- gas-phase dissociation Ta(CH2SiMe3)Cl4⁻ → Ta(CH2SiMe3)Cl3 + Cl⁻: ωB97M-V//ωB97X-D3(BJ) (remark: not checked against measurements) dissociation energy at 0 K 2.60 eV